DFT results

InCs2Br4Cl (#107)
functional: r2SCAN meta-GGA
bulk modulus: 10 GPa